DFT results

Calculations on YGa$_{2}$N$_{3}$ (P-3m1) with DFT (LDA) yield an average electron effective mass of 0.27 m_0.